[Ru(C3H2O4)(H2O)4]⁺(aq)/[Ru(C3H2O4)(H2O)4](aq) half-cell, ligand, in any protonation state: malonate by r2SCAN-D4/SMD//B3LYP-D4 with 12 explicit outer waters (remark: the method's mean absolute error on like measurements is 0.30 V) → standard reduction potential on the SHE scale -0.47 V
cleavage of adsorbed cyclo[CH(SiCl3)CHCHCHCH] into adsorbed cyclopentadienyl and adsorbed SiCl3 on the Si-terminated Mo3Si(110) surface by rev-vdW-DF2 (remark: this method missed its lab check) → intrinsic activation energy of the surface step, from the adsorbed reactant 0.46 eV, transition-state energy relative to the gas-phase reactant -0.37 eV
zinc-blende GaAs (F-43m), interstitial As, in its lowest form at each charge by HSE06 → relaxation volume in charge state +1 with the Fermi level at the valence band maximum 30.3 Å3, relaxation volume for q = +1, EF at the CBM 49.0 Å3, biaxial strain coefficient of the defect formation energy ((001) plane, tensile positive), lowest value over all orientations, charge state +1, Fermi energy at the valence-band edge -226 meV/%, biaxial strain coefficient of the defect formation energy ((001) plane, tensile positive), highest value over all orientations, charge state +1, Fermi energy at the valence-band edge -18 meV/%, strain sensitivity of the defect formation energy under [110] uniaxial tensile stress, signed minimum over orientations (q = +1, Fermi level at VBM) -119 meV/%, max. dE_f/dε over orientations (uniaxial stress ∥ [110], tensile ε > 0, q = +1, EF = E_VBM) -3 meV/%
reaction MoH2Cp2* + O* → MoH2(cyclo[CCHCHCHCH])(Cp)* + OH* on Mo(111) by harmonic transition-state theory on RPBE//rev-vdW-DF2 → log10(kf/s⁻¹) at 200 °C, per site at unit coverages 7.6, log10(kf/s⁻¹) at 300 °C, per site at unit coverages 8.5, log10(kf/s⁻¹) at 400 °C, per site at unit coverages 9.2, log10 of the reverse reaction rate per site in s⁻¹ at unit coverages and 300 °C -4.4
electron-induced dipolar dissociation of gaseous SnF(NH2) into SnF⁺ and NH2⁻ by ωB97M-V//ωB97X-D3(BJ) (remark: not checked against measurements) → thermochemical threshold at 0 K 9.89 eV
CuAl (C2/m), randomly placed Al atoms on Cu sites, 3.0 per 100 lattice sites, or 6% of the Cu sites by r2SCAN on PBEsol geometries → approximate percentage of the projected density of states at EF on Al atoms 29 %, approximate percentage of the projected density of states at EF on Cu atoms 71 %
TiN (titanium nitride) (Fm-3m, cubic), one S atom captured by the N monovacancy, S next to 6 Ti by r2SCAN+rVV10 on rescaled r2SCAN geometries (remark: not checked against measurements; the small cell strains the interstitial, raising its energy) → binding energy Eb between the vacancy and the S interstitial (zero-point vibrations omitted, positive if binding is favourable) 7.17 eV, Eb(S–vacancy) for interstitial S (positive = bound, incl. r²SCAN ZPE) 7.17 eV
InGaZnO4 (P2/m), vacancy of Ga next to a vacancy of O, with its cations ordered, on the O site with 2 Ga + 2 Zn neighbours at a mean 1.99 Å, net spin 2 μB at charge +1 and 1 μB at charge 0 by DD-r2SCAN (remark: one charge is never the lowest (negative U); such values missed their lab check) → PL FWHM (0 K, electron capture, initial charge +1) 0.51 eV
amorphous WO3, OH coverage 4.1 nm⁻² (native WOx model), reaction O-H* + HfCl4 → O-HfCl3* + HCl at a full inhibitor layer of (dimethylamino)trimethylsilane (bound by SiMe3(NMe2) + H* → SiC3H9* + C2H7N; 2.7 per nm²), 1.46 nm² cell by rev-vdW-DF2//r2SCAN+rVV10 (remark: not checked against measurements; from a constrained structure, not a true saddle; one patch of a glass that a learned potential made; the true top may be higher) → ETS − E(separated reactants) 1.58 eV, ETS − EIS, with the adsorbed state as initial state (IS) 1.92 eV, shift of the transition-state energy by the inhibitor, inhibited less uninhibited surface, each at its best site 2.19 eV
otherwise clean (10-10)-oriented GaN surface, reaction CH3* + H* → CH2* + H2(g) (elimination from an adsorbed fragment; the group's H leaves with the other site's H) at two bonded surface atoms (Ga-CH3 and N-H), 1.32 nm² cell by RPBE//r2SCAN+rVV10 (remark: not checked against measurements; other bonds change too) → backward barrier from the adsorbed products 1.98 eV
gas-phase reaction MoO2I2 + CH3OH → MoO2(CH3O)I + HI by ωB97M-V//ωB97X-D3(BJ) (remark: this method missed its lab check on transition metals' reaction enthalpies) → enthalpy change from reactants to products at 298 K 0.5 kJ mol⁻¹, Gibbs free energy change for the reaction at 100 °C and 1 bar 1.7 kJ mol⁻¹, Gibbs free energy change for the reaction at 200 °C and 1 bar 2.2 kJ mol⁻¹, Gibbs free energy change for the reaction at 300 °C and 1 bar 2.7 kJ mol⁻¹, Gibbs free energy change for the reaction at 400 °C and 1 bar 3.2 kJ mol⁻¹
alpha-Al2O3 (R-3c), interstitial O, charge -2, atom: O with 4 Al at 1.86 to 1.94 Å and 3 O at 2.15 to 2.28 Å, part of the defect by PBEsol ΔSCF on r2SCAN geometries (remark: such values missed their lab check) → O 1s core-level shift relative to the perfect crystal -1.95 eV
wurtzite CdS (P63mc), Fe on Cd's site by DD-RSH-CAM (remark: this method missed its lab check on levels) → ZPL position for electron capture by a center of charge +1 1.66 eV, reorganization energy for electron capture by the q = +1 defect 0.41 eV, avg. phonon energy (e⁻ capture at q = +1) 36 meV, lower bound on the Huang–Rhys factor S for electron capture in charge state +1 11.4, classical ΔEb for nonradiative electron capture at charge +1 0.95 eV, photoluminescence peak energy for radiative recombination of a conduction-band electron with the defect in charge state +1 1.25 eV
gas-phase reaction SbH2(OtBu) → SbH + tBuOH by CCSD(T)//PBE0-D3(BJ) (remark: not checked against measurements) → reaction enthalpy change, ΔH_rxn (298 K) 85.7 kJ mol⁻¹
a free-standing (101) film of 8 cation layers cut from polar orthorhombic (Pca21) ZrO2, polar axis c, with 3 H2O taken up on each face per 37 Å² cell by r2SCAN+rVV10 (remark: not checked against measurements; it may have no barrier to the lower form; sensitive to the arrangement of H; only metastable) → electron potential energy in vacuum outside the positive polar surface minus that outside the negative one -2.49 eV, ionisation energy minus that of the adsorbate-free film (taken from the bulk valence band edge, mean of both sides) -0.41 eV
polar Pca2₁ Hf0.5Zr0.5O2 containing Gd on 6.25% of cation sites together with compensating O-site vacancies on 1.56% of O sites, (111) film at -2% biaxial strain, one quasi-random Hf15Zr15Gd2O63 cell, uniform polarization reversal with the polar and spacer layers swapping roles by r2SCAN+rVV10 → average anion displacement during polarization switching, measured against the cations 0.566 Å, average dynamical charge per anion along the switching path -1.97 e